InAl3O6 in Cm was studied in PBE, where its theoretical band gap equals 1.23 eV.

wurtzite zinc(II) selenide ((0001) in-plane biaxial strain of +1%) was studied in PBEsol+D3, where its theoretical band gap equals 1.50 eV. Experiment gives unstrained ZnSe (wurtzite, P63mc) a band gap of 2.8 eV.